{"compound": "Pt6CuSb", "space_group": "P4/mmm", "system": "P4/mmm order with 33% unlike pairs", "method": "MACE-MPA-0 (machine-learned potential)", "energy relative to the Fm-3m order [meV/atom]": -3.040}